Computed values

Formula & Symmetry & Case & Method & Remark & Result & experimental value \\
\hline
VHfN2 & P3m1, no. 156 & neutral vanadium vacancy, +2.4% biaxial (0001) strain, 36-atom supercell, elemental reference states & WC & doubtful: it includes the strain energy of another functional's geometry & E_form 2.57 eV & - \\
ordered Sc0.8Al0.2N & C2/m, no. 12 & (100) surface plane, d_slab = 18.2 Å & PBE & - & average nearest-neighbor distance 2.117 Å; distance between the top and bottom atomic planes of the slab 16.82 Å; minimum distance between any two atoms 1.885 Å & - \\
NaKSe & F-43m, no. 216 & (110) surface plane, d_slab = 12.9 Å & r²SCAN & - & ionization energy 4.07 eV & - \\
TaNb2Ge6 & C222 & - & r²SCAN & - & density 9.198 g/cm^3; average nearest-neighbor distance 2.664 Å; lattice parameter a 4.973 Å; lattice constant b 8.617 Å; c lattice constant 6.762 Å; average bond length from Ta to its 10 closest atoms 2.796 Å & - \\
wurtzite ZnS & P63mc, no. 186 & (10-10) surface plane, d_slab = 16.7 Å & PBE & - & E_vac − E_CBM 3.86 eV & ZnS (zincblende, F-43m): electron affinity = 3.9 eV \\
AlCuCoV & P4mm, no. 99 & (110) surface plane, d_slab = 3.9 Å & PBE & - & density of states within about 0.2 eV of the Fermi energy 1.093 states/eV per atom; highest spin moment of any atom 0.000 μ_B & - \\
α-Bi2SeO5 & - & neutral oxygen vacancy (site 1 of 6), 32-atom cell, chemical potentials of the pure elements & SevenNet-l3i5+D3(BJ) (machine-learned potential) & - & E_form 2.35 eV & - \\
Fe2RbAs2 & I4/mmm, no. 139 & rubidium-site potassium, 1 of 5 replaced & PBEsol & - & density of states within about 0.4 eV of the Fermi energy 0.780 states/eV per atom; spin polarization ratio near the Fermi energy -54.21 %; net spin magnetization integrated over the cell 7.056 μ_B; highest spin moment of any atom 1.221 μ_B & - \\
WNbS2Se2 & P-6m2, no. 187 & neutral lithium in an interstitial position, 24-atom cell, chemical potentials of the pure elements & MACE-MPA-0 (machine-learned potential) & doubtful: it includes the strain energy of another functional's geometry & E_form -1.74 eV & - \\
beta-H2CdO2 & - & isolated sheet, 2-layer slab & r2SCAN+D3(BJ) & - & out-of-plane distance between the outermost atoms 8.749 Å; average spacing between adjacent layers 4.597 Å & - \\
ordered Ge0.75Si0.25 & P3m1, no. 156 & neutral germanium vacancy (site 6 of 6), 32-site supercell, μ_Ge at the Ge-rich limit & MS2 & doubtful & E_form 2.66 eV & - \\
Al3InAs3Sb & Cm, no. 8 & - & LDA & - & volume per atom 25.3 Å^3/atom & - \\
CdZnSe2 & P3m1 & (11-20) surface, 8.2 Å film & HSE06@PBE & - & ionization energy 6.44 eV & - \\
diamond cubic Si & - & (110) surface plane, H-terminated 7.7 Å slab & HSE06 & - & E_vac − E_CBM 3.30 eV & - \\
ordered Zr0.5Ti0.5Si & Pmc21, no. 26 & (010) surface plane, d_slab = 10.2 Å & LDA & - & average nearest-neighbor distance 2.488 Å; distance between the top and bottom atomic planes of the slab 9.183 Å; minimum distance between any two atoms 2.357 Å & - \\
InSb & - & (100)-oriented slab, about 12 Å thick, with phosphorus in place of the outermost antimony & rev-vdW-DF2 & - & density of states within about 0.2 eV of the Fermi energy 0.460 states/eV per atom & - \\
GaInO3 & R3c, no. 161 & gallium-site silicon, 1 of 8 replaced & r²SCAN & - & lattice parameter a 5.266 Å; c lattice constant 13.80 Å; avg. dopant–NN distance (6 neighbors) 1.839 Å; per-atom volume change ΔV/V_0 -0.115 % & - \\
CoNi2Si6 & I4/mmm & (100) surface, 7.6 Å film & r²SCAN & - & E_vac − E_F 5.00 eV & - \\
Bi2Na2SO3 & Imm2, no. 44 & - & MACE-MPA-0 (machine-learned potential) & - & volume per atom 20.1 Å^3/atom & - \\
Hf5AlN8 & Pm & close pair & vdW-DF-C09 & - & calculated largest energy gap near the Fermi level 1.207 eV; calculated gap between the highest occupied and lowest unoccupied levels 0.000 eV & - \\
SnSi5C6 & Pm, no. 6 & silicon-site gallium (site 1 of 5), 1 of 10 replaced & PBE & doubtful: it includes the strain energy of another functional's geometry & energy of substitution 2.33 eV & - \\
ordered Hf0.75Zr0.25Se2 & P2/m, no. 10 & neutral selenium vacancy (site 4 of 4), 24-atom cell, chemical potentials of the pure elements & PBE+D3(BJ) & - & E_form 3.81 eV & - \\
hcp Ir & P63/mmc, no. 194 & (10-10) surface plane, d_slab = 7.1 Å & r²SCAN & - & average nearest-neighbor distance 2.634 Å; distance between the top and bottom atomic planes of the slab 5.180 Å; minimum distance between any two atoms 2.618 Å & - \\
In4PAs2Sb & Pmm2, no. 25 & neutral indium vacancy (next to 2 As and 2 P), 32-atom cell, chemical potentials of the pure elements & r2SCAN+D3(BJ)-ATM & doubtful: it includes the strain energy of another functional's geometry & E_form 4.06 eV & - \\
ordered PbSe0.8Te0.2 & C2/m, no. 12 & (100) surface plane, d_slab = 12.6 Å & PET-OMat-S (machine-learned potential) & - & surface energy per unit area 0.32 J/m2 & - \\
Y2ScAlN4 & R-3m & neutral Al-on-Sc antisite, 32-atom cell, from the pure elements & WC & doubtful: it includes the strain energy of another functional's geometry & E_form 2.43 eV & - \\
ZnCdSSe & P3m1, no. 156 & neutral cadmium vacancy (next to 3 S and 1 Se), 32-atom host supercell & PBE & doubtful & net spin magnetization integrated over the cell 0.110 μ_B; highest spin moment of any atom 0.018 μ_B & - \\
chalcopyrite AgGaS2 & I-42d & (110) surface, 6.0 Å film & r²SCAN & - & E_vac − E_CBM 3.81 eV & - \\
Ir2WNbO8 & Cmmm, no. 65 & neutral iridium vacancy, 24-atom cell, chemical potentials of the pure elements & optB88-vdW & doubtful: it includes the strain energy of another functional's geometry & E_form -0.22 eV & - \\
Fe2CsSiAs & I4mm, no. 107 & (100) surface plane, d_slab = 5.5 Å & PBEsol & - & density of states within about 0.2 eV of the Fermi energy 0.480 states/eV per atom; spin polarization ratio near the Fermi energy -11.04 %; highest spin moment of any atom 2.244 μ_B & - \\
Ga3AlK2Rb2H16 & Fmmm, no. 69 & - & PBEsol & - & hole conductivity effective mass (directional harmonic mean) 0.376 mₑ & - \\
Sc3YB8 & P6/mmm, no. 191 & boron-site nitrogen (site 1 of 2), 1 of 16 replaced & MACE-MPA-0 (machine-learned potential) & - & energy of substitution 1.28 eV & - \\